Computed values

triclinic ordered InAs<sub>0.4</sub>P<sub>0.4</sub>Sb<sub>0.2</sub> (#1) | HSE12 (remark: doubtful: it includes the strain energy of another functional's geometry) | ΔH<sub>mix</sub> relative to In<sub>5</sub>As<sub>4</sub>Sb (I-4) and In<sub>5</sub>P<sub>4</sub>Sb (I-4): 1.466 meV/atom